Relaxed structures from a DFT study of Zn on Si's site at the 90° Shockley partial in Si (Fd-3m)

They can include metastable forms and reference structures, such as a clean host or a free molecule. Learned potentials proposed many of the starting structures, and made any amorphous part.

The defect in the dipole's cell (Si575Zn, charge -2), relaxed in r2SCAN:
576
Lattice="18.8602 -18.9094 0.0129 21.0645 18.9094 -0.0214 0 0 15.3992" pbc="T T T"
Si 19.634 -16.15 0.019
Si 21.822 -15.348 0.02
Si 15.059 -13.011 0.012
Si 21.735 -12.991 0.014
Si 17.28 -12.21 0.017
Si 23.919 -12.159 0.012
Si 10.548 -9.874 0.016
Si 17.258 -9.843 0.012
Si 23.899 -9.817 0.008
Si 19.483 -9.055 0.011
Si 19.521 -6.693 0.011
Si 8.259 -5.884 0.01
Si 15.07 -5.898 0.005
Si 21.749 -5.901 0.007
Si 28.346 -5.915 0.021
Si 28.412 -3.569 0.027
Si 15.171 -3.532 0.004
Si 21.863 -3.541 0.006
Si 3.677 -2.755 0.021
Si 17.445 -2.757 0.003
Si 17.744 -0.408 0.012
Si 1.079 0.396 0.031
Si 20.264 2.746 0.005
Si 33.981 2.67 -0.008
Si 7.338 2.792 0.002
Si 13.744 2.894 0.016
Si 22.514 3.541 0.004
Si 29.327 3.464 0.034
Si 36.189 3.529 0.001
Si 15.954 3.605 0.006
Si 29.345 5.844 0.035
Si 16.015 5.94 0.009
Si 22.619 5.901 0.004
Si 31.602 6.635 -0.006
Si 18.226 6.708 0.003
Si 24.863 6.678 0.006
Si 24.892 9.045 0.004
Si 11.642 9.066 -0.009
Si 18.247 9.054 0.006
Si 13.847 9.833 0.025
Si 20.455 9.849 -0.001
Si 27.127 9.833 0.015
Si 20.419 12.205 -0.003
Si 27.1 12.207 0.002
Si 16.021 12.937 -0.006
Si 22.628 12.996 -0.004
Si 22.533 15.355 -0.006
Si 18.101 16.137 -0.007
Si 3.345 -0.396 0.082
Si 7.629 0.429 0.072
Si 13.821 12.166 0.056
Si 30.617 -2.803 0.167
Si 13.349 0.612 0.262
Si 31.158 -0.548 0.673
Si 11.135 0.617 1.254
Si 33.334 -0.608 1.684
Si 11.721 -3.425 1.806
Si 10.577 2.868 1.759
Si 16.31 -16.15 1.936
Si 18.512 -15.349 1.944
Si 18.417 -12.992 1.938
Si 25.022 -12.957 1.923
Si 13.887 -12.263 1.935
Si 20.624 -12.199 1.937
Si 13.889 -9.87 1.928
Si 20.596 -9.843 1.933
Si 27.187 -9.815 1.906
Si 16.128 -9.066 1.939
Si 29.404 -9.088 1.926
Si 9.431 -9.043 1.942
Si 22.804 -9.041 1.934
Si 29.404 -6.768 1.932
Si 16.167 -6.689 1.94
Si 22.838 -6.691 1.931
Si 9.435 -6.638 1.93
Si 18.414 -5.909 1.936
Si 25.052 -5.905 1.923
Si 11.687 -5.824 1.869
Si 25.15 -3.553 1.924
Si 4.832 -3.532 1.95
Si 18.523 -3.544 1.938
Si 33.753 -2.897 1.934
Si 20.775 -2.752 1.927
Si 27.366 -2.779 1.95
Si 14.059 -2.702 1.907
Si 21.058 -0.4 1.909
Si 27.637 -0.424 1.878
Si 23.333 0.387 1.854
Si 37.712 0.401 1.917
Si 23.625 2.739 1.918
Si 4.072 2.762 1.935
Si 16.968 2.754 1.935
Si 32.72 3.366 1.918
Si 19.195 3.544 1.931
Si 25.918 3.487 1.911
Si 6.224 3.609 1.906
Si 12.711 3.731 1.921
Si 32.714 5.785 1.916
Si 19.298 5.899 1.929
Si 25.989 5.866 1.921
Si 12.733 6.038 1.931
Si 14.949 6.741 1.934
Si 21.522 6.696 1.927
Si 8.34 6.771 1.862
Si 28.261 9.041 1.945
Si 14.951 9.068 1.945
Si 21.554 9.057 1.927
Si 17.153 9.845 1.931
Si 23.78 9.847 1.926
Si 17.116 12.186 1.93
Si 23.753 12.212 1.924
Si 19.307 12.989 1.924
Si 25.977 13.012 1.927
Si 19.209 15.339 1.915
Si 21.394 16.145 1.918
Si 21.082 18.505 1.931
Si 31.597 -6.003 2.026
Si 7.057 -2.705 1.957
Si 14.531 -0.374 2.008
Si 4.478 0.415 2.002
Si 16.749 0.4 1.958
Si 30.371 2.634 2.016
Si 28.245 6.648 1.966
Si 31.575 -3.679 2.084
Si 6.791 -0.338 2.107
Si 29.835 0.319 2.348
Si 11.235 -0.342 3.462
Si 34.264 0.327 3.681
Si 9.467 3.686 3.695
Si 26.089 -9.064 3.839
Si 12.774 -9.036 3.846
Si 26.096 -6.736 3.849
Si 12.792 -6.635 3.824
Si 21.854 -3.549 3.85
Si 24.081 -2.757 3.845
Si 10.66 -2.649 3.753
Si 24.302 -0.402 3.82
Si 36.572 -0.415 3.792
Si 26.523 0.366 3.767
Si 33.977 2.694 3.822
Si 13.684 2.782 3.827
Si 22.524 3.537 3.842
Si 36.201 3.525 3.835
Si 22.628 5.902 3.846
Si 9.449 6.01 3.764
Si 24.875 6.683 3.841
Si 24.909 9.06 3.845
Si 20.411 12.194 3.849
Si 27.142 12.259 3.849
Si 22.618 12.987 3.847
Si 22.517 15.344 3.842
Si 18.107 16.144 3.841
Si 19.641 -16.146 3.869
Si 21.827 -15.342 3.871
Si 15.057 -13.017 3.857
Si 21.731 -12.992 3.862
Si 17.281 -12.218 3.861
Si 23.923 -12.192 3.857
Si 10.545 -9.877 3.862
Si 17.259 -9.852 3.858
Si 23.89 -9.849 3.855
Si 19.485 -9.062 3.858
Si 19.522 -6.702 3.856
Si 28.311 -6.031 3.853
Si 15.054 -5.872 3.863
Si 21.746 -5.904 3.854
Si 8.322 -5.804 3.864
Si 28.334 -3.722 3.862
Si 34.817 -3.616 3.881
Si 15.13 -3.495 3.868
Si 8.31 -3.388 3.854
Si 3.653 -2.763 3.865
Si 17.424 -2.744 3.864
Si 3.335 -0.402 3.873
Si 17.726 -0.395 3.918
Si 1.104 0.405 3.85
Si 13.432 0.425 3.9
Si 19.997 0.393 3.865
Si 20.273 2.745 3.853
Si 26.99 2.698 3.873
Si 7.294 2.894 3.857
Si 15.901 3.553 3.856
Si 29.351 5.82 3.913
Si 15.992 5.905 3.858
Si 31.605 6.627 3.85
Si 18.208 6.685 3.852
Si 11.641 6.776 3.852
Si 18.237 9.035 3.851
Si 11.638 9.096 3.858
Si 13.857 9.816 3.881
Si 20.444 9.838 3.852
Si 27.146 9.87 3.858
Si 13.841 12.137 3.912
Si 16.021 12.952 3.866
Si 30.467 -2.855 4.022
Si 29.327 3.42 3.968
Si 7.705 0.604 4.123
Si 29.89 -0.608 4.557
Si 9.908 0.609 5.124
Si 27.681 -0.61 5.535
Si 10.445 2.853 5.628
Si 11.711 -3.436 5.739
Si 33.418 -0.429 5.716
Si 37.698 0.392 5.711
Si 8.355 6.751 5.714
Si 21.104 18.511 5.748
Si 16.292 -16.158 5.788
Si 18.5 -15.359 5.794
Si 18.407 -13 5.79
Si 25.021 -12.942 5.796
Si 13.934 -12.213 5.784
Si 20.616 -12.209 5.789
Si 20.585 -9.854 5.786
Si 13.911 -9.836 5.771
Si 27.194 -9.825 5.76
Si 9.429 -9.051 5.789
Si 16.147 -9.052 5.782
Si 22.793 -9.06 5.78
Si 29.399 -9.06 5.794
Si 16.18 -6.684 5.778
Si 22.817 -6.714 5.781
Si 29.397 -6.737 5.802
Si 9.433 -6.649 5.786
Si 31.603 -5.997 5.843
Si 18.425 -5.907 5.78
Si 25.027 -5.942 5.775
Si 11.681 -5.834 5.763
Si 25.09 -3.607 5.778
Si 4.816 -3.546 5.781
Si 18.535 -3.548 5.778
Si 27.298 -2.895 5.769
Si 20.785 -2.753 5.777
Si 33.704 -2.794 5.784
Si 7.027 -2.707 5.771
Si 14.02 -2.697 5.817
Si 21.062 -0.402 5.785
Si 4.322 0.41 5.823
Si 16.591 0.405 5.843
Si 23.298 0.402 5.765
Si 16.954 2.748 5.783
Si 4.076 2.774 5.784
Si 23.6 2.752 5.778
Si 19.189 3.535 5.774
Si 25.875 3.525 5.776
Si 32.855 3.498 5.786
Si 6.233 3.632 5.801
Si 12.658 3.584 5.754
Si 12.702 5.929 5.762
Si 19.295 5.894 5.776
Si 25.971 5.892 5.777
Si 32.778 5.873 5.775
Si 14.916 6.693 5.785
Si 21.522 6.687 5.772
Si 28.228 6.666 5.807
Si 14.937 9.031 5.8
Si 21.554 9.048 5.773
Si 28.255 9.052 5.786
Si 17.145 9.813 5.778
Si 23.779 9.835 5.771
Si 17.12 12.154 5.775
Si 23.748 12.201 5.768
Si 19.304 12.987 5.773
Si 25.968 13.002 5.771
Si 19.213 15.345 5.768
Si 21.402 16.147 5.769
Si 31.574 -3.673 5.894
Si 6.529 -0.372 5.884
Si 14.268 -0.335 5.946
Si 30.628 2.678 5.887
Si 31.232 0.368 6.184
Si 9.815 -0.372 7.309
Si 26.751 0.332 7.539
Si 10.409 -2.681 7.596
Si 24.438 -0.407 7.636
Si 34.508 0.362 7.616
Si 9.463 3.677 7.587
Si 9.44 6 7.641
Si 19.635 -16.149 7.721
Si 21.823 -15.348 7.72
Si 15.063 -13.003 7.717
Si 21.735 -12.99 7.714
Si 17.285 -12.207 7.718
Si 23.92 -12.16 7.712
Si 10.547 -9.871 7.717
Si 17.258 -9.841 7.713
Si 23.898 -9.818 7.708
Si 12.782 -9.057 7.699
Si 19.484 -9.054 7.712
Si 26.105 -9.034 7.686
Si 12.814 -6.67 7.675
Si 19.519 -6.694 7.711
Si 26.129 -6.694 7.701
Si 8.259 -5.883 7.71
Si 15.07 -5.899 7.705
Si 21.746 -5.902 7.708
Si 28.342 -5.925 7.724
Si 28.387 -3.579 7.733
Si 34.803 -3.632 7.688
Si 8.185 -3.509 7.699
Si 15.17 -3.532 7.704
Si 21.854 -3.543 7.708
Si 3.678 -2.754 7.721
Si 17.444 -2.758 7.704
Si 24.088 -2.752 7.701
Si 17.741 -0.408 7.712
Si 36.722 -0.41 7.669
Si 1.087 0.398 7.731
Si 19.979 0.395 7.693
Si 20.259 2.745 7.703
Si 27.02 2.694 7.665
Si 34.004 2.699 7.721
Si 7.338 2.792 7.702
Si 13.744 2.894 7.716
Si 29.331 3.431 7.748
Si 22.508 3.541 7.703
Si 36.215 3.541 7.708
Si 15.954 3.603 7.707
Si 29.355 5.83 7.72
Si 16.015 5.938 7.71
Si 22.616 5.901 7.701
Si 31.606 6.636 7.702
Si 11.645 6.742 7.682
Si 18.227 6.706 7.702
Si 24.86 6.679 7.703
Si 24.89 9.047 7.701
Si 11.642 9.064 7.69
Si 18.248 9.051 7.704
Si 13.849 9.826 7.724
Si 20.455 9.848 7.699
Si 27.124 9.838 7.709
Si 20.421 12.204 7.697
Si 27.099 12.211 7.699
Si 16.02 12.941 7.69
Si 22.629 12.996 7.696
Si 22.536 15.355 7.694
Si 18.101 16.134 7.691
Si 3.351 -0.395 7.781
Si 7.631 0.429 7.772
Si 13.825 12.158 7.757
Si 30.603 -2.85 7.858
Si 13.351 0.611 7.963
Si 31.137 -0.603 8.365
Si 11.137 0.617 8.954
Si 33.338 -0.605 9.388
Si 11.722 -3.425 9.506
Si 10.578 2.868 9.459
Si 16.312 -16.15 9.649
Si 18.513 -15.349 9.647
Si 18.417 -12.992 9.641
Si 25.022 -12.958 9.623
Si 13.888 -12.262 9.642
Si 20.624 -12.199 9.637
Si 13.89 -9.868 9.632
Si 20.595 -9.843 9.634
Si 27.186 -9.817 9.607
Si 16.129 -9.066 9.64
Si 29.404 -9.092 9.626
Si 9.431 -9.042 9.643
Si 22.803 -9.041 9.635
Si 29.4 -6.773 9.635
Si 16.167 -6.689 9.642
Si 22.836 -6.691 9.632
Si 9.436 -6.637 9.63
Si 18.413 -5.909 9.638
Si 25.05 -5.905 9.626
Si 11.687 -5.824 9.569
Si 25.147 -3.553 9.628
Si 4.832 -3.532 9.649
Si 18.522 -3.545 9.641
Si 33.746 -2.899 9.633
Si 20.773 -2.753 9.631
Si 14.059 -2.702 9.608
Si 21.048 -0.401 9.613
Si 27.603 -0.419 9.572
Si 23.317 0.39 9.566
Si 37.713 0.4 9.618
Si 23.62 2.741 9.615
Si 4.072 2.762 9.635
Si 16.968 2.754 9.637
Si 32.722 3.371 9.643
Si 19.195 3.543 9.633
Si 25.909 3.492 9.611
Si 6.224 3.609 9.605
Si 12.712 3.731 9.621
Si 32.714 5.789 9.626
Si 19.298 5.898 9.629
Si 25.985 5.871 9.616
Si 12.734 6.038 9.631
Si 28.242 6.65 9.65
Si 14.949 6.74 9.635
Si 21.522 6.696 9.627
Si 8.34 6.77 9.562
Si 28.261 9.042 9.63
Si 14.951 9.068 9.647
Si 21.555 9.056 9.627
Si 17.154 9.843 9.627
Si 23.78 9.847 9.625
Si 17.117 12.184 9.626
Si 23.753 12.212 9.624
Si 19.307 12.988 9.623
Si 25.977 13.012 9.626
Si 19.209 15.339 9.617
Si 21.394 16.144 9.616
Si 21.084 18.504 9.623
Si 31.595 -6.01 9.72
Si 27.361 -2.777 9.661
Si 7.057 -2.705 9.657
Si 14.532 -0.373 9.709
Si 4.479 0.415 9.703
Si 16.751 0.399 9.661
Si 30.366 2.645 9.737
Si 31.571 -3.689 9.794
Si 6.792 -0.338 9.807
Si 29.788 0.332 10.004
Si 11.234 -0.342 11.163
Si 34.251 0.308 11.42
Si 9.467 3.685 11.395
Si 26.086 -9.067 11.539
Si 12.773 -9.034 11.548
Si 26.094 -6.741 11.549
Si 12.792 -6.635 11.525
Si 10.66 -2.649 11.454
Si 24.309 -0.395 11.523
Si 36.56 -0.417 11.48
Si 1.099 0.403 11.549
Si 26.522 0.38 11.473
Si 13.685 2.783 11.527
Si 22.526 3.538 11.544
Si 36.182 3.517 11.543
Si 22.63 5.902 11.546
Si 9.448 6.01 11.464
Si 24.877 6.683 11.543
Si 24.909 9.059 11.545
Si 20.41 12.194 11.549
Si 27.144 12.255 11.547
Si 22.618 12.986 11.546
Si 22.516 15.343 11.542
Si 18.104 16.145 11.538
Si 19.639 -16.148 11.571
Si 21.825 -15.344 11.571
Si 15.053 -13.022 11.563
Si 21.729 -12.993 11.563
Si 17.277 -12.221 11.563
Si 23.921 -12.194 11.557
Si 10.545 -9.878 11.563
Si 17.258 -9.854 11.56
Si 23.888 -9.852 11.556
Si 19.483 -9.063 11.558
Si 19.523 -6.702 11.557
Si 28.306 -6.033 11.554
Si 15.054 -5.872 11.564
Si 21.747 -5.904 11.556
Si 8.322 -5.804 11.564
Si 28.348 -3.725 11.561
Si 34.818 -3.626 11.581
Si 15.13 -3.495 11.57
Si 21.858 -3.548 11.552
Si 8.31 -3.389 11.554
Si 3.652 -2.765 11.565
Si 24.084 -2.753 11.55
Si 17.424 -2.744 11.567
Si 3.332 -0.404 11.571
Si 17.728 -0.395 11.622
Si 13.432 0.425 11.601
Si 20 0.393 11.573
Si 20.275 2.746 11.554
Si 26.984 2.709 11.565
Si 33.96 2.677 11.551
Si 7.293 2.894 11.557
Si 15.902 3.553 11.557
Si 29.337 5.842 11.597
Si 15.992 5.906 11.559
Si 31.6 6.628 11.558
Si 18.209 6.686 11.552
Si 11.641 6.776 11.552
Si 18.236 9.036 11.55
Si 11.637 9.096 11.559
Si 13.854 9.823 11.58
Si 20.445 9.838 11.552
Si 27.149 9.864 11.554
Si 13.836 12.145 11.616
Si 16.021 12.948 11.558
Si 30.47 -2.84 11.713
Si 29.308 3.466 11.675
Si 7.703 0.604 11.824
Si 29.978 -0.576 12.19
Si 9.907 0.609 12.824
Si 27.752 -0.611 13.187
Si 10.444 2.853 13.327
Si 11.711 -3.435 13.439
Si 33.368 -0.477 13.422
Si 37.685 0.386 13.409
Si 8.354 6.752 13.414
Si 21.093 18.511 13.445
Si 16.284 -16.163 13.489
Si 18.493 -15.363 13.494
Si 18.405 -13.003 13.49
Si 25.021 -12.943 13.496
Si 13.927 -12.208 13.484
Si 20.614 -12.211 13.489
Si 20.585 -9.854 13.486
Si 13.915 -9.834 13.471
Si 27.194 -9.825 13.459
Si 22.792 -9.059 13.479
Si 29.398 -9.058 13.494
Si 9.429 -9.05 13.49
Si 16.147 -9.048 13.481
Si 16.184 -6.681 13.478
Si 22.821 -6.713 13.481
Si 29.398 -6.736 13.5
Si 9.434 -6.648 13.486
Si 31.597 -5.975 13.545
Si 18.427 -5.905 13.48
Si 25.03 -5.937 13.474
Si 11.681 -5.833 13.463
Si 25.109 -3.602 13.476
Si 4.816 -3.549 13.481
Si 18.539 -3.547 13.478
Si 27.317 -2.882 13.464
Si 20.788 -2.75 13.478
Si 33.725 -2.803 13.483
Si 7.026 -2.708 13.471
Si 14.019 -2.696 13.518
Si 21.076 -0.402 13.49
Si 4.317 0.408 13.523
Si 16.592 0.406 13.545
Si 23.315 0.403 13.473
Si 16.956 2.749 13.484
Si 4.075 2.773 13.483
Si 23.607 2.753 13.478
Si 19.192 3.537 13.475
Si 25.879 3.526 13.479
Si 32.785 3.478 13.484
Si 6.232 3.631 13.5
Si 12.658 3.585 13.454
Si 12.702 5.931 13.462
Si 19.296 5.896 13.476
Si 25.974 5.893 13.479
Si 32.779 5.856 13.473
Si 14.915 6.697 13.484
Si 21.524 6.687 13.473
Si 28.227 6.671 13.509
Si 14.934 9.037 13.5
Si 21.555 9.048 13.473
Si 28.255 9.053 13.487
Si 17.144 9.815 13.477
Si 23.78 9.835 13.472
Si 17.118 12.155 13.474
Si 23.748 12.2 13.469
Si 19.302 12.988 13.472
Si 25.969 12.996 13.47
Si 19.21 15.346 13.468
Si 21.399 16.147 13.468
Si 31.579 -3.651 13.596
Si 6.525 -0.373 13.583
Si 14.268 -0.335 13.646
Si 30.548 2.698 13.564
Zn 31.216 0.451 13.908
Si 9.813 -0.373 15.009
Si 26.818 0.327 15.215
Si 10.408 -2.681 15.296
Si 24.485 -0.407 15.332
Si 34.496 0.335 15.287
Si 9.462 3.678 15.287
Si 9.44 6.001 15.341
Si 12.782 -9.056 15.396
Si 26.106 -9.031 15.385
Si 12.814 -6.671 15.374
Si 26.135 -6.691 15.398
Si 34.809 -3.643 15.388
Si 8.185 -3.51 15.398
Si 24.098 -2.748 15.395
Si 36.713 -0.408 15.374
Si 19.983 0.396 15.392
Si 27.035 2.695 15.366
Si 11.644 6.744 15.382
